Simulation summary

| compound | space group | method | result |
|---|---|---|---|
| MgZn2Se3 | Imm2, No. 44 | HISS | calculated band gap by HISS 3.27 eV; calculated excess of the least direct gap over the band gap by HISS 0.00 eV |
| CuGaTeS | Cc, No. 9 | HSEsol | volume 22.1 Å³/atom |